{"formula": "titanium tungsten boride Ti₂WB₄", "sg": "Imm2", "xc": "r²SCAN", "magnetization M [Bohr magnetons per atom]": 0.00}